Calculated properties

crystal & symmetry & case & method & remark & ΔE_f [eV] \\
\hline
hexagonal HfRh6Si4 & P-6m2 & Rh_Si[0] (9-fold site), 33-site supercell, all Δμ = 0 relative to the elemental phases & hybrid DFT (HSE06) & doubtful: it includes the strain energy of another functional's geometry & 6.17 \\